Simulation summary

We ran HISS on V3W (space group P4/mmm) and found that its density of states within about 0.4 eV of the Fermi energy is 1.047 states/eV per atom.
When the neutral Ca(Rh) defect in Ca2RhPdSn4 (space group Amm2) (32-atom cell) is calculated with HSEsol, the density of states within about 0.4 eV of the Fermi energy is 0.333 states/eV per atom.
We ran r²SCAN on the As(S) defect (site 1 of 2) in UScS3 (space group Cmcm) (8.33% As) and found that its density of states within about 0.4 eV of the Fermi energy is 0.525 states/eV per atom, its spin polarization near the Fermi level is 81.97 %, its cell spin magnetic moment is 10.38 Bohr magnetons and its highest spin moment of any atom is 2.265 Bohr magnetons.
When TiPt4Se10 (space group P-3m1) is calculated with HSE06+D3(BJ), the density of states within about 0.4 eV of the Fermi energy is 0.124 states/eV per atom.